Compound  Space group  Theory  Remark  m<sub>h</sub>* in the heaviest direction (HSE06) [m_e]
ordered Hg<sub>0.2</sub>Zn<sub>0.8</sub>Se  #160  hybrid DFT (HSE06)  or more  50
Cd3PCl3  P-3m1  hybrid DFT (HSE06)  or more  50